First-principles data

Task: estimate the GLLB-SC result for anti-K2NiF4-type Ca4P2O (+1.5% biaxial strain in the (110) plane).
Answer: hole mass (harmonic mean over directions) 0.526 m_e

Q: What does PW91 give for ScAlN2 in R-3m?
A: The hole mass (harmonic mean over directions) is 0.495 m_e.

Q: What does DFT-PBE give for Rb2SnCl6 in #128 (remark: doubtful)?
A: The hole mass (harmonic mean over directions) is 1.856 m_e.

Task: estimate the r2SCAN+D4 result for Mg2CdZnO4 in P4mm.
Answer: hole mass (harmonic mean over directions) 0.677 m_e

Q: What does DFT-r2SCAN give for Ca2Mg4SbBi3 in #156 (on the lattice of Ca2Mg4AsBi3)?
A: The hole mass (harmonic mean over directions) is 0.207 m_e.

Task: estimate the DFT (LDA) result for ScInN2 in #123.
Answer: hole mass (harmonic mean over directions) 0.496 m_e, shear modulus (Hill average) 127.9 GPa, Young's modulus (Hill average) 318.7 GPa, elastic constant C11 407.1 GPa and elastic constant C12 94.94 GPa

Task: estimate the DFT-PBE result for TiZrO4 in #166 (at 9 GPa).
Answer: hole mass (harmonic mean over directions) 0.648 m_e

Q: What does PBEsol+D3(BJ) give for InGaSe2 in #156?
A: The hole mass (harmonic mean over directions) is 0.173 m_e.

Task: estimate the GLLB-SC result for GeTe in #194.
Answer: hole mass (harmonic mean over directions) 0.088 m_e
Measurements on GeTe (R3m) find a hole mass of 0.3 m_e (2e+20 carriers per cm³, density-of-states).

Q: What does DFT (LDA) give for MgCdAlGa3O8 in R3m (remark: doubtful)?
A: The hole mass (harmonic mean over directions) is 1.145 m_e.

Q: What does DFT-PBEsol give for Mg4CdZnO6 in P-3m1 (-2% uniaxial strain along [11-20])?
A: The hole mass (harmonic mean over directions) is 1.229 m_e, the energy relative to the unstrained cell is 3.292 meV/atom and the uniaxial stress, positive in tension is -5.154 GPa.

Q: What does DFT-PBE give for SnSiO4 in #4 (at 1.5 GPa)?
A: The hole mass (harmonic mean over directions) is 4.481 m_e.

Task: estimate the GFN1-xTB (tight binding) result for W2Mo2S5Se3 in #8 (+4.5% shear strain between [001] and [010]).
Answer: hole mass (harmonic mean over directions) 1.018 m_e, energy relative to the unstrained cell 7.725 meV/atom and shear stress 3.058 GPa

Q: What does AM05 give for KAuS in #63 (-2.4% uniaxial strain along [001])?
A: The hole mass (harmonic mean over directions) is 0.880 m_e.

Task: estimate the DFT-PBEsol result for Ba3Hf2SnO9 in #164 (remark: doubtful).
Answer: hole mass (harmonic mean over directions) 1.123 m_e

Q: What does DFT-PBEsol give for cubic NaTaO3 (+1% biaxial strain in the (001) plane) (remark: doubtful)?
A: The hole mass (harmonic mean over directions) is 1.602 m_e.

Q: What does GFN1-xTB (tight binding) give for SnC8Si in #1 (P1 order with 80% unlike pairs) (remark: doubtful)?
A: The hole mass (harmonic mean over directions) is 1.089 m_e.

Q: What does DFT-PBE give for WMoO6 in #35 (at 3 GPa) (remark: doubtful)?
A: The hole mass (harmonic mean over directions) is 1.704 m_e.

Q: What does DFT-r2SCAN give for YSc2InN4 in R-3m (-3.6% uniaxial strain along [0001], other dimensions held)?
A: The hole mass (harmonic mean over directions) is 0.606 m_e.

Q: What does DFT-PBEsol give for B6P5As in Cm?
A: The hole mass (harmonic mean over directions) is 0.273 m_e.

Q: What does DFT-PBE give for GeSn2N4 in #11 (+2% biaxial strain in the (001) plane) (remark: doubtful: the gap is so narrow that the bands may be inverted)?
A: The hole mass (harmonic mean over directions) is 2.215 m_e.

Task: estimate the DFT (LDA) result for GeSiN2O in #4 (+2.4% biaxial strain in the (001) plane).
Answer: hole mass (harmonic mean over directions) 3.944 m_e, energy relative to the unstrained cell 11.24 meV/atom and mean in-plane stress, positive in tension 6.026 GPa

Q: What does DFT-PBE give for Sr6SiGeO2 in #51 (Pmma order with 67% unlike pairs) (remark: doubtful: the gap is so narrow that the bands may be inverted)?
A: The hole mass (harmonic mean over directions) is 0.090 m_e.

Task: estimate the PBE+D3(BJ) result for Mg7ZnO8 in #10.
Answer: hole mass (harmonic mean over directions) 2.507 m_e

Task: estimate the DFT-PBEsol result for MgSn3Zn2O6 in #156 (remark: doubtful).
Answer: hole mass (harmonic mean over directions) 4.082 m_e

Q: What does GLLB-SC give for a sheet of Sn3Ge5S4Se4 (+2% biaxial strain in its plane)?
A: The hole mass (harmonic mean over directions) is 0.288 m_e.

Q: What does WC give for Cs2TaNbO6 in #25 (-2.4% biaxial strain in the (001) plane) (remark: doubtful)?
A: The hole mass (harmonic mean over directions) is 1.520 m_e.

Q: What does PBEsol+U give for La2CrO6 in #121 (remark: doubtful)?
A: The hole mass (harmonic mean over directions) is 2.352 m_e.

Q: What does DFT-PBE give for PbSi2C3 in #44 (+2.4% uniaxial strain along [010], other dimensions held) (remark: doubtful)?
A: The hole mass (harmonic mean over directions) is 0.865 m_e.

Q: What does DFT-PBE give for MgCdSn2O6 in R3 (+1.5% uniaxial strain along [0001])?
A: The hole mass (harmonic mean over directions) is 2.212 m_e.

Q: What does DFT (LDA) give for ScGaAlN3 in #107 (-1% biaxial strain in the (001) plane)?
A: The hole mass (harmonic mean over directions) is 0.291 m_e, the energy relative to the unstrained cell is 2.390 meV/atom and the mean in-plane stress, positive in tension is -4.080 GPa.

Task: estimate the DFT-PBEsol result for Sc3In3AlN7 in #8 (+3% biaxial strain in the (001) plane, other dimensions held).
Answer: hole mass (harmonic mean over directions) 0.770 m_e, energy relative to the unstrained cell 28.15 meV/atom and mean in-plane stress, positive in tension 12.64 GPa